Task: estimate the r2SCAN result for an O atom (neighbours Ga at 1.89 Å (which has 4 O), Zn at 1.98 Å (4 O), Zn at 2.03 Å (4 O), Zn at 2.10 Å (3 O); 3.37 Å from the defect) at an O vacancy (charge +1; the missing O was bonded to 4 Zn; nearest metals Zn at 1.8 Å, Zn at 2.3 Å, Zn at 2.5 Å, Zn at 2.7 Å and Zn at 3.1 Å) in amorphous Ga-Zn oxide (Ga:Zn = 1:5) (remark: not checked against measurements; a learned potential made the glass; it may ionize in a larger cell; this form is never the stable one in HSE06).
Answer: isotropic hyperfine interaction constant of the ¹⁷O nucleus -87.0 MHz, principal ¹⁷O hyperfine coupling constant of smallest magnitude -82.0 MHz, intermediate-magnitude principal value of the ¹⁷O hyperfine tensor -83.0 MHz and largest-magnitude principal value of the ¹⁷O hyperfine tensor -98.0 MHz

Task: estimate the r2SCAN result for an O atom (neighbours Zn at 1.96 Å (which has 4 O), In at 2.19 Å (5 O), In at 2.20 Å (6 O), In at 2.23 Å (6 O); 2.37 Å from the defect) at interstitial H (charge 0; as H on metal; nearest metals Zn at 1.7 Å, In at 2.5 Å, Ga at 2.6 Å, In at 2.7 Å and In at 2.7 Å) in In-Ga-Zn oxide (amorphous, 2:1:1 metal atomic ratio) (remark: a learned potential made the glass; this form is never the stable one in HSE06).
Answer: isotropic hyperfine interaction constant of the ¹⁷O nucleus -35.0 MHz, principal ¹⁷O hyperfine coupling constant of smallest magnitude -5.0 MHz, intermediate-magnitude principal value of the ¹⁷O hyperfine tensor -5.0 MHz and largest-magnitude principal value of the ¹⁷O hyperfine tensor -94.0 MHz